Calculated properties

| Compound | Symmetry | System | Method | Remark | Result |
|---|---|---|---|---|---|
| Ba2H3Br | P-3m1 | O substituting for H (12-fold site), 8.33% O | r²SCAN | doubtful: the moment doesn't fit the electron count, so bands are partly filled on this k-mesh | net spin moment of the cell 0.556 μB; largest spin moment on one atom 0.093 μB |
| Ba2Ga3Sn5 | C222 | substitutional Al impurity at the Sn site (site 1 of 4), 1 in 15 | GGA-PBEsol | - | lattice constant a 7.374 Å; lattice constant b 7.125 Å; lattice constant c 10.53 Å; mean distance from the doped site to its 4 nearest neighbours 2.622 Å; change in volume per atom -1.030 % |
| Sr2SnI6 | C2/m | 2D sheet, 1 layer | SevenNet-l3i5+D3(BJ) (machine-learned potential) | - | formation energy -1.54 eV/atom |
| Ti2Pt3S5Se5 | Cm | sheet, 1 layer | r²SCAN | doubtful | ionization energy 6.01 eV |
| YGa6Al | P4/mmm | neutral C interstitial, 64-atom cell | r²SCAN | - | largest shift of a host atom 0.436 Å |
| TaCo2NiSi5 | P3m1 | (11-20) surface, 7.6 Å film | HSE06 | - | work function 4.81 eV |
| bismuth cuprate | P4/ncc | substitutional Cl impurity at the O site, 1 in 16 | r²SCAN | not the ground state | substitution energy 1.86 eV |
| ZrPtSe2Te2 | P3m1 | - | vdW-DF-C09 | - | density of states within about 0.4 eV of the Fermi level 0.243 states/eV per atom |